First-principles data

formula	space group	system	theory	result	measured
GeMg4SeTe4	I4/mmm	at 4 GPa	r2SCAN	calculated bandgap energy 0.9 eV	-
Cu2ZnSnS2Te2	Fmm2	at 4 GPa	r2SCAN	distance from Zn to its farthest first-shell neighbor 2.585 Å; volume change -5.571 %	-
Ta4V3	P6/mmm	-	r2SCAN+SOC	V/N 16 A^3/atom	-
La2Se3	Fddd	-	r2SCAN	formation enthalpy -2.3 eV per atom	La2Se3 (cubic, I-43d): formation enthalpy -933 kJ/mol, or -1.934 eV/atom (298 K)